Si0.2Te0.672Se0.128 glass | a learned potential | density: 4.639 g/cc | number density of atoms: 27.534 atoms/nm³ | average CN: 2.499
HfYOxNy glass (Hf:Y = 80:20, O:N = 53:47) | r2SCAN+rVV10 (remark: a learned potential made the glass) | density: 8.970 g/cc | modulus of elasticity in tension: 149.770 GPa | avg. CN of cations: 5.857 | avg. bond length: 2.177 Å | ΔEf: -2.771 eV/atom